Simulation summary

tetragonal ordered MgSe0.4Te0.6 (space group I-4m2, No. 119) by PET-OMAD-S+D3(BJ) (machine-learned potential) => enthalpy of formation -0.91 eV/atom
hexagonal TiPdGe (space group P-62m, No. 189) by DFT (PBE) (remark: doubtful: it includes the strain energy of another functional's geometry) => enthalpy of formation -0.67 eV/atom